Computed values

Calculations on Hf3ZrO8 in P1 with hybrid DFT (HSE06) (remark: doubtful: it includes the strain energy of another functional's geometry) yield an E_mix (ref. HfO2 and ZrO2, both Pca21) of 0.363 meV per atom. With DFT (LDA), we obtain for BaGa4Ge3 in P4/mmm a near-Fermi-level density of states (DOS, window half-width ≈ 0.2 eV) of 0.352 states/eV per atom.